{"formula": "LaCuO2", "case": "slab model of the (11-20) surface, about 8 Å thick, with Al for the outermost La", "xc": "PBE", "mean nearest-neighbour distance [angstrom]": 1.928, "vertical distance between the top and bottom atoms [angstrom]": 4.922, "distance from a substituted site to the nearest host atom in the film [angstrom]": 1.812}
{"formula": "GeSb2Te4", "sg": "R-3m", "case": "(10-11) slab, 7.3 Å film", "xc": "PBEsol", "mean nearest-neighbour distance [angstrom]": 2.817, "slab thickness between the outermost nuclei [angstrom]": 8.073, "closest atom–atom distance [angstrom]": 2.711}
{"formula": "Ni2Au3Al3", "sg": "P4mm", "case": "(110) slab, 4.6 Å film", "xc": "PBEsol", "mean nearest-neighbour distance [angstrom]": 2.517, "slab thickness between the outermost nuclei [angstrom]": 2.685, "closest atom–atom distance [angstrom]": 2.364}
{"formula": "InGa2Sb2Bi", "sg": "P3m1", "case": "(11-20) slab, 4.5 Å film", "xc": "PBEsol", "mean nearest-neighbour distance [angstrom]": 2.665, "slab thickness between the outermost nuclei [angstrom]": 3.028, "closest atom–atom distance [angstrom]": 2.612}